Computed values

| compound | space group | case | functional | remark | result |
|---|---|---|---|---|---|
| monoclinic Ru₄ZrHf₃ | No. 12 | - | r²SCAN | - | lattice constant a 9.157 Å; lattice constant b 6.471 Å; lattice constant c 10.24 Å; density 12.62 g/cm³; mean distance to the nearest neighbour 2.795 Å; β of the conventional cell 116.6 ° |
| rhombohedral ScGeSbSe₄ | No. 160 | - | SCAN | doubtful: it includes the strain energy of another functional's geometry | formation energy -0.79 eV per atom |
| Sr2AlNbO6 | Fm-3m | - | GLLB-SC | doubtful | hole mass (harmonic mean over directions) 1.430 m_e |
| trigonal PbGe₃C₂ | No. 156 | ε_biax = -2.25% in the (112̄0) plane, all other strains zero | MS0 | - | density of states within about 0.2 eV of the Fermi level 0.096 states/eV per atom; energy relative to the unstrained cell 12.97 meV/atom; mean in-plane stress, positive in tension -5.269 GPa |